The Pb_Sn defect in V₃Sn [P4/mmm, no. 123] (substituted fraction x = 1/8) was studied in PET-MAD-S 1.6 (machine-learned potential), where its substitution energy equals 1.2 eV.
The Zn_Si defect (site 2 of 2) in two-layer pseudowollastonite (CaSiO₃) (substituted fraction x = 1/6) was studied in DFT (PBEsol), where its substitution energy equals 8.7 eV.
Within DFT (PBEsol), Ru substituting for Ir in La2IrGe3 [P6/mmm] (1 in 4) is found to have a substitution energy of 0.8 eV.
Within hybrid DFT (HSE06), the In_Al defect in Ca₂MgAl₃ [R3̄m, no. 166] (substituted fraction x = 1/24) is found to have a substitution energy of -0.2 eV.
Within DFT (r2SCAN), the Au_Ag defect in wurtz-stannite AgCd₂GaS₄ (substituted fraction x = 1/4) is found to have a substitution energy of 0.7 eV.
The Ti_Ta defect in Ta₂Nb₃Ru₅ [P2/m, no. 10] (substituted fraction x = 1/6) was studied in optB88-vdW (remark: doubtful: it includes the strain energy of another functional's geometry), where its substitution energy equals -0.6 eV.
The Sb_Sn defect (site 1 of 2) in ZrSnS₃Se [P3m1, no. 156] (substituted fraction x = 1/6) was studied in MACE-MPA-0+D3(BJ) (machine-learned potential), where its substitution energy equals 0.8 eV.
The Ta_Sn defect in delta-AuSn [P6₃/mmc, no. 194] (substituted fraction x = 1/16) was studied in mBEEF (remark: doubtful), where its substitution energy equals 2.4 eV.
The Si_P defect (site 3 of 3) in B₅P₃AsSb [R3m, no. 160] (substituted fraction x = 1/12) was studied in WC (remark: doubtful: it includes the strain energy of another functional's geometry), where its substitution energy equals 1.1 eV.
Within r²SCAN+D3(BJ), the Ga_Ge defect (6-fold site) in SrGe₂O₅ [C2/c, no. 15] (substituted fraction x = 1/8) is found to have a substitution energy of 1.3 eV.
The Bi_W defect in WMo₃Se₇Te [P3m1, no. 156] (substituted fraction x = 1/4) was studied in MS0 (remark: doubtful: it includes the strain energy of another functional's geometry), where its substitution energy equals 5.2 eV.
Within DFT (PBEsol), the Zr_Y defect (next to 4 P) in Y₄AsP₂ [P2₁/m, no. 11] (substituted fraction x = 1/16) is found to have a substitution energy of 0.8 eV.
Se substituting for S (site 2 of 8) in Hf4ZrS8Te2 [P3m1] (1 in 24) was studied in optB88-vdW (remark: doubtful: it includes the strain energy of another functional's geometry), where its substitution energy equals 0.6 eV.
Within hybrid DFT (HSE06), Ta substituting for Nb in NbW6Mo [Cmmm] (1 in 4) is found to have a substitution energy of -0.1 eV.
The Pb_Bi defect (site 3 of 4) in ScBi₄SbTe₉ [Cm, no. 8] (substituted fraction x = 1/12) was studied in TM (remark: doubtful: it includes the strain energy of another functional's geometry), where its substitution energy equals 0.3 eV.
Within hybrid DFT (HSE06), the Ga_Ge defect in HfGeO₄ [P4̄2₁m, no. 113] (substituted fraction x = 1/4) is found to have a substitution energy of 1.9 eV.
The Te_S defect in LiYbS₂ [R3̄m, no. 166] (substituted fraction x = 1/14) was studied in DFT-LDA (remark: doubtful: it includes the strain energy of another functional's geometry), where its substitution energy equals 2.0 eV.
Ge substituting for Ga (6-fold site) in KGa3 [F222] (1 in 18) was studied in DFT (r2SCAN), where its substitution energy equals 0.8 eV.
Within PET-OMat-S (machine-learned potential), the Re_Os defect in Y₄OsBr₄ [C2/c, no. 15] (substituted fraction x = 1/4) is found to have a substitution energy of 0.5 eV.
The N_C defect (site 4 of 4) in Ta₂TiC₃ [P3̄m1, no. 164] (substituted fraction x = 1/24) was studied in hybrid DFT (HSE06), where its substitution energy equals -0.8 eV.
Within BEEF-vdW, the Ag_Pd defect (site 4 of 4) in ZrMn₂Pd₉ [P4/mmm, no. 123] (substituted fraction x = 1/18) (remark: doubtful: it includes the strain energy of another functional's geometry) is found to have a substitution energy of 0.5 eV.
N substituting for O (next to 1 Bi) in KBa2BiO5 [Immm] (1 in 20) was studied in DFT (PBEsol), where its substitution energy equals 4.9 eV.
Within DFT (PBEsol), the Si_Ga defect in ScAuGa [P6̄m2, no. 187] (substituted fraction x = 1/12) is found to have a substitution energy of -0.1 eV.
Within hybrid DFT (HSE06), Li substituting for Cu (next to 4 Ag and 8 Al) in AgCu3Al12 [Fmmm] (1 in 6) is found to have a substitution energy of -0.2 eV.
Within r²SCAN+D3(BJ)-ATM, the Ru_Ga defect in beta-GaSe (substituted fraction x = 1/16) (remark: doubtful: it includes the strain energy of another functional's geometry) is found to have a substitution energy of 2.7 eV.
The S_O defect in zircon ScVO₄ (substituted fraction x = 1/24) was studied in OFR2 (remark: doubtful: it includes the strain energy of another functional's geometry), where its substitution energy equals 3.9 eV.
The Cd_V defect in monoclinic LaVO₄ (substituted fraction x = 1/4) was studied in hybrid DFT (HSE06), where its substitution energy equals 11.9 eV.
The Si_Ga defect in GaAlAs₂ [P3̄m1, no. 164] (substituted fraction x = 1/9) was studied in optPBE-vdW (remark: doubtful: it includes the strain energy of another functional's geometry), where its substitution energy equals 0.5 eV.
The Co_Al defect in C38-type MnAlGe (substituted fraction x = 1/8) was studied in MACE-MPA-0 (machine-learned potential), where its substitution energy equals 0.9 eV.
Within r²SCAN+D3(BJ), the Se_P defect (next to 1 Al and 3 Ga) in Ga₄AlP₂Sb₃ [Cm, no. 8] (substituted fraction x = 1/6) is found to have a substitution energy of 0.1 eV.
Within MS-B86bl, the P_S defect (site 1 of 2) in Cd₅S₃Se₂ [Cm, no. 8] (substituted fraction x = 1/9) (remark: doubtful: it includes the strain energy of another functional's geometry) is found to have a substitution energy of 2.2 eV.
The In_Sn defect (next to 3 Ge and 1 Si) in SnGe₄Si [Pm, no. 6] (substituted fraction x = 1/4) was studied in hybrid DFT (HSE06) (remark: doubtful: it includes the strain energy of another functional's geometry), where its substitution energy equals 0.5 eV.